Computed values

monoclinic Ba2F8V (space group C2/m, No. 12) was studied in r2SCAN+U, where its per-atom electron population of the occupied Ba(5p) states equals 5.9, its barium 5p band centre (filled states only, valence band top at zero) equals -10.65 eV, its per-atom electron population of the occupied V(3d) states equals 2.7, its vanadium 3d band centre (filled states only, valence band top at zero) equals -4.27 eV, its per-atom electron population of the occupied F(2p) states equals 5.7 and its fluorine 2p band centre (filled states only, valence band top at zero) equals -3.74 eV. Within r2SCAN meta-GGA, orthorhombic Ge6Pd4Sc5 (space group Immm, No. 71) is found to have a per-atom electron population of the occupied Sc(3d) states of 1.8, a normalized first moment of the occupied Sc 3d projected density of states about EF of -2.17 eV, a per-atom electron population of the occupied Pd(4d) states of 9.3, a normalized first moment of the occupied Pd 4d projected density of states about EF of -3.73 eV, a per-atom electron population of the occupied Ge(4s) states of 1.4 and a normalized first moment of the occupied Ge 4s projected density of states about EF of -9.29 eV. Ni2CoSe4 (space group C2/m) was studied in r2SCAN meta-GGA, where its per-atom electron population of the occupied Ni(3d) states equals 8.6, its normalized first moment of the occupied Ni 3d projected density of states about EF equals -2.62 eV, its per-atom electron population of the occupied Co(3d) states equals 7.8, its normalized first moment of the occupied Co 3d projected density of states about EF equals -2.02 eV, its per-atom electron population of the occupied Se(4p) states equals 4.5 and its normalized first moment of the occupied Se 4p projected density of states about EF equals -4.08 eV. Within r2SCAN meta-GGA, hexagonal AlCo3U2 (space group P63/mmc, No. 194) is found to have a per-atom electron population of the occupied Al(3p) states of 2.0 and a normalized first moment of the occupied Al 3p projected density of states about EF of -3.00 eV.